rigid-ion Morse (force field) run on ordered Mg₀.₂₅Zn₀.₇₅O(010) surface [Amm2], 7.9 Å film finished: surface energy = 2.92 J/m²
DFT-PBE run on ordered Hg₀.₈Zn₀.₂Se(112̄0) surface [R3m], 6.4 Å film (remark: doubtful: it includes the strain energy of another functional's geometry) finished: surface energy = 0.15 J/m²
WC run on ordered Sb₂Se₀.₅Te₂.₅(010) surface [C2/m], 6.3 Å film (remark: doubtful: it includes the strain energy of another functional's geometry) finished: surface energy = 0.51 J/m²
MACE-MPA-0 (machine-learned potential) run on NbSiC₂(101̄0) surface [P6₃mc], 8.2 Å film finished: surface energy = 1.54 J/m²
DFT-r2SCAN run on PbSnSi₄Ge₆(010) surface [Cm], 6.1 Å film (remark: doubtful: it includes the strain energy of another functional's geometry) finished: surface energy = 1.12 J/m²
PET-OMat-S (machine-learned potential) run on quartz-type GeO₂(0001) surface, 5.7 Å film finished: surface energy = 1.54 J/m²
WC run on Ag [Fm-3m], (111) surface, 11.7 Å film (remark: doubtful: it includes the strain energy of another functional's geometry) finished: surface energy = 0.96 J/m² [experiment: Ag (Fm-3m): mean surface energy = 1.086 J/m²]
DFT-PBE run on PdCo(112̄0) surface [R3̄m], 9.4 Å film finished: surface energy = 1.68 J/m²
DFT-r2SCAN run on HfO2 [P42/nmc], (100) surface, 19.5 Å film finished: surface energy = 1.43 J/m²
PET-OMat-S (machine-learned potential) run on zincblende AlAs(110) surface [F4̄3m], 16.2 Å film finished: surface energy = 0.71 J/m²
MEAM (force field) run on L11 NiCu [R-3m], (10-10) surface, 4.4 Å film finished: surface energy = 1.58 J/m²
SevenNet-l3i5 (machine-learned potential) run on In₃PAsSb(112̄0) surface [P3m1], 6.5 Å film finished: surface energy = 0.39 J/m²
DFT-r2SCAN run on ordered Sn₀.₅Ge₀.₅(112̄0) surface [P6₃/mmc], 4.1 Å film (remark: doubtful: it includes the strain energy of another functional's geometry) finished: surface energy = 0.45 J/m²
vdW-DF run on MoSiC₂(112̄0) surface [P3m1], 9.4 Å film (remark: doubtful: it includes the strain energy of another functional's geometry) finished: surface energy = 1.94 J/m²
DFT-PBEsol run on Al₄Cu₅Ir(010) surface [C2/m], 4.0 Å film finished: surface energy = 1.58 J/m²
DFT-PBE run on AgBa₂Sb(110) surface [Fm3̄m], 8.9 Å film finished: surface energy = 0.43 J/m²
DFT-PBEsol run on Nb₂O₅(010) surface [Pmmn], 6.4 Å film finished: surface energy = 0.75 J/m²
PET-MAD-S 1.6 (machine-learned potential) run on ordered Cd₀.₅Hg₀.₅BeS₂(112̄0) surface [P3m1], 7.5 Å film finished: surface energy = 0.12 J/m²
PBE+D3(BJ) run on Al₂GaP₃(010) surface [Imm2], 11.6 Å film (remark: doubtful: it includes the strain energy of another functional's geometry) finished: surface energy = 1.20 J/m²
SCAN run on ordered Hf₀.₅Zr₀.₅O₂(010) surface [Pc], 10.1 Å film (remark: doubtful: it includes the strain energy of another functional's geometry) finished: surface energy = 2.05 J/m²
PBE+D3 run on AlB₂P₃(112̄0) surface [P3m1], 5.1 Å film (remark: doubtful: it includes the strain energy of another functional's geometry) finished: surface energy = 1.27 J/m²
DFT (LDA) run on SC16 GaAs(001) surface, 7.1 Å film (remark: doubtful: it includes the strain energy of another functional's geometry) finished: surface energy = 0.53 J/m² [experiment: GaAs (F-43m): surface energy = 0.73 J/m² (single crystal, (110) face, indentation bend fracture)]
Stillinger-Weber (force field) run on ordered Cd₀.₄Hg₀.₄Zn₀.₂Te(112̄0) surface [R3m], 9.3 Å film finished: surface energy = 0.53 J/m²
DFT-PBEsol run on NaYOS(112̄0) surface [P3m1], 6.4 Å film finished: surface energy = 0.47 J/m²
DFT-PBEsol run on ordered Mg₀.₇₅Zn₀.₂₅O(112̄0) surface [R3̄m], 7.5 Å film finished: surface energy = 2.15 J/m²
EAM (force field) run on Pt2AuAg [C2/m], (010) surface, 4.2 Å film finished: surface energy = 1.87 J/m²
DFT-PBEsol run on VTi₂CN₂(010) surface [Immm], 6.2 Å film finished: surface energy = 1.55 J/m²
PET-OMat-S (machine-learned potential) run on WGeSi(110) surface [I4mm], 7.0 Å film finished: surface energy = 1.74 J/m²
MACE-MPA-0 (machine-learned potential) run on TaGe2 [P6222], (0001) surface, 9.0 Å film finished: surface energy = 1.48 J/m²
SevenNet-0 (machine-learned potential) run on ordered WGe₀.₅Si₁.₅(010) surface [Cmmm], 4.0 Å film finished: surface energy = 1.21 J/m²
DFT (LDA) run on CuRh(112̄0) surface [P6̄m2], 4.0 Å film (remark: doubtful: it includes the strain energy of another functional's geometry) finished: surface energy = 2.38 J/m²
DFT (LDA) run on Hf [P6/mmm], (0001) surface, 10.1 Å film finished: surface energy = 1.95 J/m²